Crystal & System & Functional & Remark & First vertical ionization energy [eV] & AIE [eV] & Vertical first electron affinity [eV] & Electron affinity (adiabatic) [eV] & First VDE of the corresponding monoanion [eV] \\
\hline
gaseous PdO & name: palladium monoxide & r2SCAN-D4//ωB97X-D3(BJ) & not checked against measurements & 8.81 & 8.75 & 1.80 & 1.81 & 1.81 \\